DFT results

TaRh4 in I4/m | DFT-r2SCAN | mean atomic volume: 14 A^3/atom
rhombohedral magnesium vanadium oxide Mg3V5O8 in No. 166 | r²SCAN+U | ΔE_f: -2.5 eV per atom